Computed values

PBEsol gives a (100) surface slab of LaPtAuAl2 (roughly 9 angstroms thick, using the ordered phase's crystallographic axes, outermost aluminum atoms replaced by gallium) an electron work function of 3.94 eV. HSE06 predicts that monoclinic PdTe5(100) (P2/m, No. 10) (thickness t = 10.2 Å) has an electron work function of 4.91 eV.